Calculated properties

Formula & Symmetry & Functional & Result \\
\hline
BaMn(PO$_{4}$)F$_{2}$ & P2$_{1}$/c & r²SCAN+U & electric field gradient V$_{zz}$ at Ba -7.48 ×10²¹ V/m²; (V$_{xx}$ − V$_{yy}$)/V$_{zz}$ at the Ba site 0.95; magnitude of the Ba quadrupole coupling constant 42.7 MHz; frequency of the uppermost Ba NQR line 24.4 MHz; electric field gradient V$_{zz}$ at P -2.48 ×10²¹ V/m²; (V$_{xx}$ − V$_{yy}$)/V$_{zz}$ at the P site 0.23 \\
ZrZnPN & R$\bar{3}$m & r2SCAN & electric field gradient V$_{zz}$ at Zr 1.21 ×10²¹ V/m²; (V$_{xx}$ − V$_{yy}$)/V$_{zz}$ at the Zr site 0.00; magnitude of the Zr quadrupole coupling constant 5.13 MHz; frequency of the uppermost Zr NQR line 1.54 MHz; electric field gradient V$_{zz}$ at Zn 4.15 ×10²¹ V/m²; (V$_{xx}$ − V$_{yy}$)/V$_{zz}$ at the Zn site 0.00 \\